At the r2SCAN level, TaNi5 (F-43m, No. 216) shows a lattice parameter a of 6.517 Å, a ρ_calc of 11.38 g/cm³ and an avg. NN distance r_NN of 2.429 Å.

At the r2SCAN level, ScInAlN3 (P3m1, No. 156) (+1.2% [0001] uniaxial strain) shows a lattice parameter a of 3.382 Å, a c-axis lattice parameter of 16.39 Å, a ρ_calc of 4.681 g/cm³, an avg. NN distance r_NN of 2.016 Å, a shortest In–neighbor distance in the first coordination shell of 2.112 Å and a longest In bond length in the first coordination shell of 2.221 Å.